Calculated properties

[r2SCAN meta-GGA] rock-salt iron monohydride: V/N = 6.8 Å³/atom
[r2SCAN+rVV10] PrSn2 (space group Cmmm) (remark: 4f levels left out): calculated band gap = 0.00 eV
[r2SCAN+U] NaCuMg3V3O12 (space group C2/c): maximum local moment m_max = 0.64 μ_B, saturation magnetic polarisation J_s = 0.00 T, E(lowest non-FM order) − E(FM) = -0.6 meV per magnetic atom
[HSE06 hybrid DFT] tetragonal Lu₂Cu₂In (space group P4/mbm, #127): calculated band gap = 0.00 eV